Computed values

TPSS predicts that Au2HgSiSSe3 (Cm) has an electron effective mass of 0.45 mₑ.
SCAN predicts that Li2CaSi (F-43m) has an electron effective mass of 0.35 mₑ.
r2SCAN meta-GGA gives SrMg4SO4 (C2/m) an electron effective mass of 0.34 mₑ.
DFT-LDA predicts that Rb2TlSbO4 (Imm2) has an electron effective mass of 0.68 mₑ.
DFT (PBEsol) gives CsCuSe (Cmcm) an electron effective mass of 0.47 mₑ.
DFT (PBEsol) gives SrV2PdS8 (P-3) an electron effective mass of 0.62 mₑ.
WC predicts that AgCd2AlS4 (I-42m) has an electron effective mass of 0.17 mₑ.
BEEF-vdW gives HfSn2PtS8 (C2/m) an electron effective mass of 0.43 mₑ.